Formula & Symmetry & Case & Functional & Remark & Principal ¹⁸³W hyperfine value (smallest in size) [MHz] & Principal ¹⁸³W hyperfine value (middle in size) [MHz] & Principal ¹⁸³W hyperfine value (largest in size) [MHz] \\
\hline
ordered Hf₀.₅Zr₀.₅O₂ & No. 7 & complex formed by an yttrium atom occupying a hafnium lattice site and a tungsten atom occupying a hafnium lattice site (Y_Hf–W_Hf), polar orthorhombic phase, Hf and Zr in alternate (001) planes, charge -1, spin 1, about C1 symmetry, nucleus: W with 7 O at 2.03 to 2.29 Å, part of the defect and with the most spin & DFT-HSE06 & transition-metal guests' couplings missed their lab check; much of the isotropic part may be the PAW potential's error; the PAW potential made test molecules' isotropic parts too large; the orbital term is left out, and may be large; the isotropic part lacks core polarization; in a test radical the isotropic part was over 25% off the all-electron value & -162 & -189 & -192 \\